Calculated properties

* Mg₂HgZnTe₄ [No. 25], (100) biaxial strain, ε = -0.8%: r2SCAN+D3(BJ) (remark: without LO-TO splitting) top optical phonon 271 cm-1